| Formula | Symmetry | System | Method | Remark | Surface energy γ [J/m^2] |
|---|---|---|---|---|---|
| ScAuSi | P-6m2 | (11-20) surface, 8.4 Å film | hybrid DFT (HSE06) | doubtful: it includes the strain energy of another functional's geometry | 1.64 |
| Y5Cu4Ga | P4/mmm | (110) surface, 7.3 Å film | DFT (r2SCAN) | - | 1.19 |
| TiNbRu3Al | Amm2 | (010) surface, 6.4 Å film | vdW-DF-cx | doubtful: it includes the strain energy of another functional's geometry | 2.98 |
| trigonal TiSiC₂ | P3m1, No. 156 | (11-20) surface plane, 4.9 Å film | DFT (PBEsol) | - | 2.23 |
| monoclinic Ba₃Al₂Ge₄ | C2/m, No. 12 | (010) surface plane, 4.3 Å film | PET-MAD-S 1.6+D3(BJ) (machine-learned potential) | - | 0.90 |
| AuSn2 | C2/c | (001) surface, 10.7 Å film | HISS | doubtful: it includes the strain energy of another functional's geometry | 0.55 |
| orthorhombic Sc₃CuO | Cmcm, No. 63 | (110) surface plane, 6.3 Å film | HISS | doubtful: it includes the strain energy of another functional's geometry | 1.47 |
| hexagonal Y₃Rh₂Au₃ | P-62m, No. 189 | (10-10) surface plane, 6.2 Å film | MACE-MPA-0 (machine-learned potential) | - | 1.31 |